Simulation summary

AuNiTi2 [P4mm] was studied in DFT (PBEsol), where its elastic constant C13 equals 136.3 GPa, its elastic constant C33 equals 221.8 GPa, its elastic constant C44 equals 94.42 GPa, its Poisson's ratio (Hill average) equals 0.321, its longitudinal speed of sound in a polycrystal equals 5.019 km/s and its transverse speed of sound in a polycrystal equals 2.575 km/s.